Simulation summary

PBEsol on HSE06 geometries predicts that the (P(Ge) + V(Si)) complex in zinc-blende Si0.5Ge0.5 (an ordered alloy, charge -2, spin 1/2, about Cs symmetry, nucleus: Si with 4 Ge at 2.40 Å, 6.24 Å from the atom with the most spin, mean of 2 alike) has a net spin on the atom (in its Voronoi cell) of 0.010 electrons.

ωB97M-V//ωB97X-D3(BJ) gives gaseous AlMe2(iPr) (name: isopropyldimethylaluminium) (remark: the ion is at best metastable) a Al 3p share of the extra electron's orbital in the relaxed anion of 53 %, a Al 3s share of the extra electron's orbital in the relaxed anion of 14 %, a H 1s share of the extra electron's orbital in the relaxed anion of 8 %, a C 2p share of the extra electron's orbital in the relaxed anion of 5 %, a share of the extra electron's orbital in the relaxed anion that lies outside the free atoms' occupied shells of 16 % and a root-mean-square radius of the extra electron's orbital in the relaxed anion of 2.5 Å.

harmonic transition-state theory on rev-vdW-DF2 predicts that the reaction CH3C(CH3)NC(CH3)N* → CH3C(CH2)NC(CH3)N* + H* on Al/Ni-terminated NiAl(110) (remark: this method missed its lab check on barriers) has a log10 of the forward rate constant in s⁻¹ (200 °C) of 7.2, a log10 of the forward rate constant in s⁻¹ (300 °C) of 8.2, a log10 of the forward rate constant in s⁻¹ (400 °C) of 8.9 and a log10 of the backward rate constant in s⁻¹ (300 °C, per site at unit coverages) of 7.0.

DFT-r2SCAN gives Cr on Mo's site at the top of the slip by 1/2[1-11] on (110) in Mo [Im-3m] a magnetic moment of Cr (on the site nearest the fault plane) of 2.34 μB and a magnetic moment of Cr (far from the fault) of 0.68 μB.

r2SCAN with semicore states predicts that an O atom (bonded to 1 In and 2 Ga at 1.81 to 2.19 Å) in amorphous In-Ga-Zn oxide (In:Ga:Zn = 1:2:1) (defect-free, quenched sample 3) (remark: such values missed their lab check; a learned potential made the glass) has a quadrupole coupling C_Q of ¹⁷O of 5.60 MHz.

r2SCAN+rVV10 predicts that polar orthorhombic HfO2 (space group 29) with a cation-site Ce fraction of 6.25% ((111)-oriented film at +1% biaxial strain, single Hf30Ce2O64 special quasirandom structure) has a volume per cation site of 34.03 Å³, a mean polar displacement of the anions from their fluorite sites of 0.271 Å and a mean in-plane stress (positive if tensile) of 4.0 GPa.

ωB97M-V//ωB97X-D3(BJ) gives F⁺ fragment ion production via e⁻ + TiF2(NH2) → TiF(NH2) + F⁺ + 2e⁻ in the gas phase (remark: not checked against measurements) a thermochemical threshold energy at 0 K of 23.89 eV.

ωB97M(2)//PBE0-D3(BJ) gives the gas-phase reaction In(NHMe)3 → InH(NHMe)2 + HN=CH2 (remark: not checked against measurements) a reaction enthalpy at 298 K of 94.7 kJ/mol.

HSE06 (partly with r2SCAN force constants) + T-matrix and Boltzmann transport predicts that Sb on B's site in cubic BAs [F-43m] (charge +1, 1 unpaired electron, no free-carrier scattering, 1e20 defects/cm³) (remark: the same calculation in r2SCAN missed its lab check on dopants that give free carriers; leaves out scattering by the defect's spin or reorientation; from a small supercell, whose images affect the defect strongly) has a reduction of the lattice thermal conductivity at 300 K of 93 % and an added thermal resistivity at 300 K of 8.0 m K/kW.

CCSD(T)//ωB97X-D3(BJ) predicts that the reaction CFCl2I(g) + e⁻ → CFClI⁻(g) + Cl(g) (remark: not checked against measurements) has a thermochemical threshold energy at 0 K of 0.80 eV.

PBEsol on HSE06 geometries gives the (O(i) + O(i)) complex in monoclinic HfO2 [P21/c, #14] (charge state +1, total spin 1/2, approximate point group C1) a net spin on all the Hf atoms of -0.01 electrons and a net spin on all the O atoms of 1.01 electrons.

ωB97M-V//ωB97X-D3(BJ) predicts that gaseous CF3 (name: trifluoromethyl radical) has a C 2p share of the extra electron's orbital in the relaxed anion of 35 %, a C 2s share of the extra electron's orbital in the relaxed anion of 31 %, a F 2p share of the extra electron's orbital in the relaxed anion of 27 %, a share of the extra electron's orbital in the relaxed anion that lies outside the free atoms' occupied shells of 6 % and a root-mean-square radius of the extra electron's orbital in the relaxed anion of 1.4 Å.

binary-encounter-Bethe (BEB) theory on Hartree-Fock orbitals with an ωB97M-V threshold gives gaseous ScMe2(OH) (name: hydroxodimethylscandium) (remark: not checked against measurements; Hartree-Fock's electronic state may differ from DFT's) a total electron-impact ionization cross section at 70 eV of 11.9 Å², a total electron-impact ionization cross section at 100 eV of 11.6 Å², a total electron-impact ionization cross section at 200 eV of 9.25 Å², a total electron-impact ionization cross section at 500 eV of 5.47 Å² and a total electron-impact ionization cross section at 1000 eV of 3.33 Å².

DFT-r2SCAN gives Al on an interstitial site at the Shockley partial with a 30° angle between Burgers vector and dislocation line in Si [Fd-3m, #227] (Burgers vector 1/6⟨112⟩, line along ⟨110⟩, glide plane (111), core structure: glide set, with its core atoms paired along the line, one defect per 15.4 Å of line) a distance from Al to its nearest atom (in the bulk, charge +1) of 2.48 Å and a Löwdin charge of Al (in the bulk, charge +1) of 0.24 e.

LAK predicts that Si_Hf in a-HfO2 between platinum electrodes with (111) surfaces (N = 9.9×10¹³ cm⁻², a-HfO2 site coordinated to 6 O, 3.2 Å from the electrode's outermost plane at interface 1) (remark: one site in one model; run without spin) has a number of Bader electrons that the electrode gains from the defect of -0.04 and a Bader charge of the Si atom of 3.34 e.

PBE0-D3(BJ)//ωB97X-D3(BJ) gives gaseous Ni(CO) (name: carbonylnickel) (remark: not checked against measurements; the double hybrid and the other functionals disagree) a vertical ionization energy of 7.60 eV.